First-principles data

## H₂O-based thermal ALD of rhodium on Rh(111) from the acetylacetonate precursor Rh(C₂H₄)₂(acac), doses: 10 Pa for 2 s then 100 Pa for 10 s, with 5 s purges, acac: acetylacetonate
a mean-field microkinetic model on RPBE//rev-vdW-DF2 (worse than guessing on published processes) results
remark: this model missed its lab check; the model has no sink for the precursor's carbon, so any that stays limits growth; no growth of Rh; that may be false, as this functional puts deposition too far uphill
net Rh growth per cycle (100 °C): 0.00 atoms/nm²
net Rh growth per cycle (200 °C): 0.00 atoms/nm²
net Rh growth per cycle (300 °C): 0.00 atoms/nm²
net Rh growth per cycle (400 °C): 0.00 atoms/nm²